Calculated properties

Pb at the Σ9 (221)[1-10] symmetric tilt grain boundary in fcc Cu, substituting for Cu 1.6 Å from the boundary plane, one solute atom per 0.77 nm²
functional: r²SCAN
remark: this method missed its lab check
energy change on moving the solute from a substitutional site in bulk Cu to the segregation site: -0.48 eV

Mn at the coincidence interface of Cu(111) with N-terminated TiN(111), substituting for Cu 0.8 Å from the interface plane, one solute atom per 0.66 nm², matched at 4:3 surface cells, rotated by 30°, TiN strained by -2.4% and -2.4%
functional: r²SCAN
remark: not checked against measurements; an idealized interface, with no sites tried inside the TiN
energy change on moving the solute from a substitutional site in bulk Cu to the segregation site: -0.72 eV

Ti segregated to the coincidence interface between Cu(111) and C-terminated 3C-SiC(-1-1-1), solute at an Cu site, 0.9 Å from the interface plane, 0.72 nm² of interface per solute atom, matching 13:9 surface unit cells, rotated 13.9°, SiC at -1.4% and -1.4% strain
functional: r²SCAN
remark: not checked against measurements; an idealized interface, with no sites tried inside the SiC
energy change on moving the solute from a substitutional site in bulk Cu to the segregation site: -1.15 eV

Al segregant at the Ta-terminated Cu(111)/WC-type TaN(0001) coincidence interface, one solute atom per 0.66 nm², with TaN strained -0.6% and -0.6% to fit a 4:3 surface-cell match at 30° rotation
functional: RPBE
remark: not checked against measurements; an idealized interface, with no sites tried inside the TaN
ΔE_seg for the most stable segregation site, bulk Cu substitutional reference (negative = attractive): -0.18 eV